Simulation summary

## 4H-SiC (space group P63mc), Mg on Si's site next to P on Si's site, 4H polytype, charge 0, spin 1/2, on the quasi-cubic site of Si and the quasi-cubic site of Si, about C1 symmetry
r2SCAN on HSE06 geometries results
N↑ − N↓ summed over all C atoms: 0.92 electrons
N↑ − N↓ summed over all Mg atoms: 0.05 electrons
N↑ − N↓ summed over all P atoms: 0.00 electrons
N↑ − N↓ summed over all Si atoms: 0.03 electrons

## CoF₂ (110), reaction Co(acac)2* → Co vacancy + Co(acac)2(g) at a top Co atom (originally bonded to 5 F), 1.25 nm² cell
HSE06-D3(BJ)//r2SCAN+rVV10 results
remark: not checked against measurements; another spin state is close in energy; crowded by its periodic images
E_des of the etch product: 2.61 eV

## hydroxyl-covered wurtzite-type ZnO(0001) bearing 5.6 bridge-bonded OH groups per square nanometer, surface O atom (bonded to H and Zn; accepting 2 H bonds from O; 0.6 Å above the adsorbate-free surface's top heavy atom) beside intact adsorbed HCOOH, coverage 0.92 per nm²
r2SCAN ΔSCF on r2SCAN+rVV10 geometries results
remark: the slab has an unscreened polarization field; the slab's own field lowers the top's lines by roughly 0.2 eV against the substrate's; at best metastable, as a reacted form is lower; a bond of the surface opens
E_B(O 1s) (adsorbate-free surface E_vac = 0, calibrated to one experimental line): 534.69 eV
XPS chemical shift of O 1s from the substrate component: 1.41 eV
initial-state part of BE(O 1s) − BE(substrate O 1s): 0.08 eV

## amorphous In-Ga-Zn oxide (In:Ga:Zn = 1:4:1), O atom (bonded to 3 Ga; 2.27 Å from the defect) at interstitial H (charge +1; as a hydroxyl; nearest metals Ga at 2.4 Å, Ga at 2.4 Å, Ga at 2.8 Å, Zn at 3.0 Å and Ga at 3.1 Å)
LAK on r2SCAN geometries results
remark: such values missed their lab check; a learned potential made the glass
¹⁷O quadrupolar coupling constant C_Q: 4.67 MHz

## the gas-phase dissociative ionization e⁻ + Hf(SiH3)(NMe2)3 → Hf(SiH3)(NMe2)2⁺ + NMe2 + 2 e⁻
PBE0-D3(BJ)//ωB97X-D3(BJ) results
remark: not checked against measurements
0 K thermochemical limit for the reaction: 9.93 eV

## bare Rh(111), ordered monolayer of the carboxylic acid C3H6O2 (R-COOH → RCOO* + ½ H2, R = ethyl), 5.36 molecules per nm², 1 per cell
rev-vdW-DF2 results
remark: this kind of calculation missed its lab check; such changes were mostly too negative
work function change upon coating: -1.71 eV

## (1̄11) surface of monoclinic HfO₂, originally clean, then dosed with 0.8 HBr per nm², recoil ejection of OH from the surface, kick along the outward normal to the group OH as a whole, which has 2 O-Hf bonds to the surface and whose O lies 1.11 Å below the highest atom, 1.31 nm² cell at 0 K, one trajectory after a recoil of 7.527 eV
r2SCAN molecular dynamics results
net rise of the OH over the first 69.89 fs: 3.53 angstrom

## the reaction HCHO* → HCO* + H* on Ru(0001) precovered with 5.9 CH3 per nm², 1.02 nm² cell
harmonic transition-state theory on r2SCAN+rVV10//rev-vdW-DF2 results
remark: the same calculation in rev-vdW-DF2 missed its lab check on clean surfaces' barriers; an adsorbed state may be short-lived
log10 of the reverse rate constant in s⁻¹ at 300 °C, per site at unit coverages: 6.8

## additional cobalt atom in the amorphous LaAlO₃ matrix, charge 0, mean over cells' lowest sites
HSE06 on r2SCAN geometries results
remark: not checked against measurements; a learned potential made the glass
formation energy with μ_Co set to the energy of an isolated Co atom: -1.20 eV

## amorphous ternary oxide containing gallium and zinc in a mole ratio of 2 to 1, Ga atom (bonded to 4 O; 3.49 Å from the defect) at interstitial H (charge -1; as a hydroxyl; nearest metals Ga at 2.3 Å, Zn at 2.5 Å, Ga at 2.7 Å, Zn at 2.8 Å and Ga at 2.9 Å)
HSE06 on r2SCAN geometries results
remark: such values missed their lab check; a learned potential made the glass; metals trap two of the electrons
⁷¹Ga C_Q: -15.0 MHz

## aqueous [Fe(C6H4O2)2]²⁻, square planar, quintet, ligand bound by 4 phenolic O; ligand, in any protonation state: catecholate
ωB97M-V/SMD//B3LYP-D4 with no outer waters results
Fe partial atomic charge (IAO): 1.33 e
mean intrinsic atomic orbital charge per catecholate ligand: -1.67 e
unpaired spin population on the Fe atom: 3.72

## a-Hf₀.₅Zr₀.₅O₂/a-SiO₂ stack, Hf atom (bonded to 6 O at 1.98 to 2.17 Å; 4.1 Å from the defect's centre; 3.3 Å into the amorphous Hf0.5Zr0.5O2 from the interface) at interstitial H (charge +2; spin moment 1 μB; 5.0 Å into the amorphous Hf0.5Zr0.5O2 from the interface) in a stack
HSE06 ΔSCF results
remark: atoms' shifts narrowly missed their lab check; one small model of the interface; the mean of any spin-split line; the frozen core made Hf's shifts 21% too large in test molecules
defect-induced shift in the Hf 4f binding energy of the same atom: 0.27 eV

## zinc-blende ZnS, Na-on-Zn substitution, with the pure elements as reservoirs
HSE06 results
remark: not checked against measurements
defect formation energy at mid-gap: 0.70 eV
most stable charge state with the Fermi level at midgap: -1 e
defect formation energy at the valence band maximum (q = 0): 2.03 eV
defect formation energy at the valence band maximum (q = -1): 2.39 eV

## Mg substituting for Ru at the Σ3 (111)[1-10] symmetric tilt grain boundary in CsCl-type RuAl, 6.49 solute atoms per nm²
r2SCAN + Landauer transport results
remark: this method missed its lab check on pure metals' clean boundaries; the solute changed the boundary's structure; may not be converged
solute-induced increase in specific grain boundary resistance: 1.87 fΩ m²
AR: 3.37 fΩ m²
average electron reflection coefficient: 82.4 %
Landauer conductance per unit area: 0.2443 ×10¹⁵ S/m²

## a single Sb adatom on W(100)
r2SCAN+rVV10 results
remark: the slab's magnetism may be an artefact
shortest interatomic distance to W at the top of the lowest hopping barrier: 2.71 angstrom
z_TS − z_top(clean) for the lowest-barrier hop: 2.15 angstrom
net Bader charge at the saddle point of the lowest-energy hopping path: -0.42 e
magnitude of the Hirshfeld atomic spin population N↑ − N↓ of the adatom at the easiest hop's saddle point: 0.01 μB

## initially bare α-Al2O3(0001), after replacing 5.1 O per nm² by S, reaction O(surface) + 1/2 S2(g) → S(surface) + 1/2 O2(g), 1.37 nm² cell
r2SCAN+rVV10 results
remark: not checked against measurements; a rebuilt layer, which a real surface needn't reach
cumulative average reaction energy up to this coverage, starting from zero: 2.34 eV